Computed values

Q: What does SevenNet-0 (machine-learned potential) give for Li₂TlAlS₄ in C2, no. 5?
A: The atomic volume is 22.5 Å³ per atom.

Q: What does HSE12 give for the (10-10) surface of Sc3Rh4Cu in R-3m (3.8 Å film)?
A: The N(E) within ~0.2 eV of E_F is 0.306 states/eV per atom.